First-principles data

When the (11-20) facet of YScCu2Ga2 in P-3m1, no. 164 (8.5 Å thick film) is calculated with r²SCAN, the specific surface energy is 1.69 J m⁻². We ran LDA on the (100) facet of GaMoO4F in P4/nmm, no. 129 (13.6 Å thick film) (remark: doubtful: it includes the strain energy of another functional's geometry) and found that its specific surface energy is 0.64 J m⁻². When the (010) surface of CsRbO2Cl in Cm (7.3 Å film) is calculated with mBEEF (remark: doubtful: it includes the strain energy of another functional's geometry), the specific surface energy is 0.22 J m⁻². When the (100) facet of UPS in P4/nmm, no. 129 (5.6 Å thick film) is calculated with GGA-PBEsol, the specific surface energy is 1.48 J m⁻².